Computed values

formula  system  theory  remark  result
freestanding HfO2 membrane with (101) faces and 5 cation layers, derived from the tetragonal P42/nmc polymorph  reference cell for hkl: 3.6 × 3.6 × 5.2 Å, adsorbate loading per face: 1 H2O per 45 Å²  PBEsol on r²SCAN+rVV10 geometries  the same calculation in r2SCAN+rVV10 missed its lab check; the bare film is only metastable  ΔE per adsorbed H2O with respect to the clean film (negative when adsorption is favored) -1.725 eV
free-standing (101) slab of polar orthorhombic (Pca21) Hf0.5Zr0.5O2 with 6 cation layers  1 × (F⁻ adsorbate on the positive side, substitutional F at an O site on the negative side) per 37 Å² cell, Hf and Zr occupying alternate planes, polar along c  HSE06 on r²SCAN+rVV10 geometries  not checked against measurements; the bare film is only metastable  E(modified film + released H2O) − E(bare film + consumed HF), per pair of charges added to the faces -3.559 eV; shift in bulk-based ionization potential from the bare-slab value (averaged over both surfaces) 0.44 eV
a free-standing (100) film of 6 cation layers cut from polar orthorhombic (Pca21) ZrO2  polar axis c, with 1 × (O replaced by NH) on each face per 26 Å² cell  one-shot HSE06 on r²SCAN+rVV10 orbitals and geometries  not checked against measurements; the bare film is only metastable  reaction energy ΔE per replacement of O with NH on the pristine film, consuming NH3 and releasing H2O (negative if favourable) 1.065 eV